DFT results

Task: estimate the PET-MAD-S 1.6 (machine-learned potential) result for the (11-20) surface of CdHgTe2 (space group P3m1) (6.9 Å film).
Answer: E_surf 0.23 J/m²

Task: estimate the SevenNet-l3i5 (machine-learned potential) result for a (010)-oriented surface of InSn intermetallic (space group C2/m) (thickness t = 6.6 Å).
Answer: E_surf 0.21 J/m²

Task: estimate the DFT-PBE result for the BCT-ZnO(100) surface (thickness t = 8.3 Å) (remark: doubtful: it includes the strain energy of another functional's geometry).
Answer: E_surf 0.63 J/m²

Q: What does PET-OMat-S (machine-learned potential) give for a (100)-oriented surface of CoGa3 intermetallic (space group P42/mnm) (thickness t = 9.4 Å)?
A: The E_surf is 1.40 J/m².